Calculated properties

Q: What does r²SCAN give for a sheet of Zr3VTe8 (R-3m) (2 layers)?
A: The density of states within about 0.2 eV of the Fermi level is 0.433 states/eV per atom.

Task: estimate the r2SCAN+SOC result for a tetragonal TaAu2Cu(110) slab (#99) (8.1 Å thin film).
Answer: density of states within about 0.2 eV of the Fermi level 0.668 states/eV per atom

Task: estimate the HISS+SOC result for a (100) film of InBiS2 (about 12 Å thick (on the ordered crystal's own axes), with Se for the outermost S).
Answer: density of states within about 0.2 eV of the Fermi level 0.165 states/eV per atom

Q: What does r²SCAN give for a rhombohedral BaPt3(10-10) slab (#166) (7.9 Å thin film) (remark: doubtful)?
A: The density of states within about 0.2 eV of the Fermi level is 0.725 states/eV per atom.

Task: estimate the TASK result for a nanosheet of monoclinic HfZrTiTe6 (#8) (2 monolayers).
Answer: density of states within about 0.2 eV of the Fermi level 0.220 states/eV per atom

Task: estimate the r²SCAN result for a rhombohedral CoAg2Cu(11-20) slab (#160) (8.1 Å thin film).
Answer: density of states within about 0.2 eV of the Fermi level 0.410 states/eV per atom, spin polarisation near the Fermi level -27.44 % and largest spin moment on one atom 2.048 μB

Q: What does r²SCAN give for an orthorhombic Sc3PdO(110) slab (#63) (12.7 Å thin film)?
A: The density of states within about 0.2 eV of the Fermi level is 0.793 states/eV per atom.

Q: What does GGA-PBEsol give for tetragonal SrMoNiP2 (#119)?
A: The density of states within about 0.2 eV of the Fermi level is 0.451 states/eV per atom, the shear modulus (Hill average) is 45.48 GPa, the Young's modulus (Hill average) is 116.2 GPa, the elastic constant C11 is 187.7 GPa, the elastic constant C12 is 76.59 GPa and the elastic constant C13 is 53.92 GPa.

Task: estimate the vdW-DF-C09 result for a cubic TaMnCo2(110) slab (#225) (6.2 Å thin film).
Answer: density of states within about 0.2 eV of the Fermi level 0.789 states/eV per atom, spin polarisation near the Fermi level -7.20 % and largest spin moment on one atom 3.594 μB

Q: What does HISS+SOC give for a tetragonal Pt2CuGa(100) slab (#139) (6.0 Å thin film)?
A: The density of states within about 0.2 eV of the Fermi level is 0.242 states/eV per atom.

Task: estimate the r2SCAN+rVV10 result for a tetragonal WNi4(101) slab (#87) (6.0 Å thin film).
Answer: density of states within about 0.2 eV of the Fermi level 1.146 states/eV per atom

Q: What does r²SCAN give for the (010) surface of Ni5As2 (Ibam) (11.2 Å film)?
A: The density of states within about 0.2 eV of the Fermi level is 0.634 states/eV per atom.

Q: What does r²SCAN give for a (100) film of Mn2Hg5 (about 10 Å thick, with Cd for the outermost Hg)?
A: The density of states within about 0.2 eV of the Fermi level is 0.432 states/eV per atom, the spin polarisation near the Fermi level is -21.98 % and the largest spin moment on one atom is 4.134 μB.

Q: What does r2SCAN+D3(BJ)-ATM give for the (010) surface of Y4AlCl5 (C2/m) (5.6 Å film)?
A: The density of states within about 0.2 eV of the Fermi level is 0.729 states/eV per atom.

Q: What does r2SCAN+SOC give for a tetragonal Nb3Si2(100) slab (#127) (16.8 Å thin film)?
A: The density of states within about 0.2 eV of the Fermi level is 0.594 states/eV per atom.

Q: What does GGA-PBEsol give for an orthorhombic MgNiIn(100) slab (#62) (4.3 Å thin film) (remark: doubtful)?
A: The density of states within about 0.2 eV of the Fermi level is 0.784 states/eV per atom.

Task: estimate the GGA-PBEsol result for a tetragonal Ni4Zn(100) slab (#87) (8.3 Å thin film).
Answer: density of states within about 0.2 eV of the Fermi level 1.447 states/eV per atom, spin polarisation near the Fermi level -66.97 % and largest spin moment on one atom 0.672 μB

Task: estimate the LDA result for a nanosheet of rhombohedral Sn2Se3 (#166) (1-layer).
Answer: density of states within about 0.2 eV of the Fermi level 0.416 states/eV per atom

Q: What does HSE give for a slab cut parallel to the (001) plane of CdSn4Se5 (~15 Å thick ({100} of the parent cubic lattice))?
A: The density of states within about 0.2 eV of the Fermi level is 0.088 states/eV per atom.

Task: estimate the r²SCAN result for a slab cut parallel to the (10-10) plane of GdPdSb (thickness: approx. 8 Å).
Answer: density of states within about 0.2 eV of the Fermi level 0.226 states/eV per atom, spin polarisation near the Fermi level 57.29 % and largest spin moment on one atom 6.823 μB

Q: What does EV93 give for a slab cut parallel to the (001) plane of NbNi2 (ca. 11 Å thick, in the ordered crystal's own setting, outermost Nb sites occupied by W)?
A: The density of states within about 0.2 eV of the Fermi level is 0.835 states/eV per atom.

Q: What does HSE give for a tetragonal MnRh2Al3(110) slab (#123) (8.3 Å thin film)?
A: The density of states within about 0.2 eV of the Fermi level is 0.312 states/eV per atom, the spin polarisation near the Fermi level is -12.03 % and the largest spin moment on one atom is 3.861 μB.

Q: What does GGA-PBEsol give for a (111) film of Hf2Co6B (about 9 Å thick (on the ordered crystal's own axes), with Fe for the outermost Co)?
A: The density of states within about 0.2 eV of the Fermi level is 0.946 states/eV per atom, the spin polarisation near the Fermi level is -67.60 % and the largest spin moment on one atom is 1.913 μB.

Q: What does EV93 give for a trigonal PtNiAgAl3(11-20) slab (#156) (7.2 Å thin film) (remark: doubtful)?
A: The density of states within about 0.2 eV of the Fermi level is 0.466 states/eV per atom.

Task: estimate the HSE result for a slab cut parallel to the (0001) plane of Zr3In (thickness: approx. 10 Å).
Answer: density of states within about 0.2 eV of the Fermi level 1.187 states/eV per atom

Task: estimate the GGA-PBEsol result for a cubic MnRuCoSn(110) slab (#216) (8.6 Å thin film).
Answer: density of states within about 0.2 eV of the Fermi level 1.034 states/eV per atom, spin polarisation near the Fermi level 32.21 % and largest spin moment on one atom 3.360 μB

Q: What does r2SCAN+SOC give for a tetragonal Ti8Nb(001) slab (#139) (8.0 Å thin film)?
A: The density of states within about 0.2 eV of the Fermi level is 1.833 states/eV per atom.

Task: estimate the LDA result for tetragonal CaPdNiP2 (#119).
Answer: density of states within about 0.2 eV of the Fermi level 0.427 states/eV per atom

Q: What does r²SCAN give for a trigonal CoNiCu2(11-20) slab (#156) (6.2 Å thin film)?
A: The density of states within about 0.2 eV of the Fermi level is 0.596 states/eV per atom, the spin polarisation near the Fermi level is -48.96 % and the largest spin moment on one atom is 2.128 μB.

Q: What does HSE give for orthorhombic VW2Si6 (#21)?
A: The density of states within about 0.2 eV of the Fermi level is 0.214 states/eV per atom.

Task: estimate the r²SCAN result for ε1-Cu3Ge (Pmmn).
Answer: density of states within about 0.2 eV of the Fermi level 0.265 states/eV per atom

Q: What does HSE give for the (11-20) surface of MgTi4InN2 (P-6m2) (6.1 Å film)?
A: The density of states within about 0.2 eV of the Fermi level is 0.422 states/eV per atom.